Ti diffusion in bulk fcc Cu / RPBE (remark: the same calculation in r2SCAN missed its lab check) / E_a (diffusion, incl. any defect formation) 1.62 eV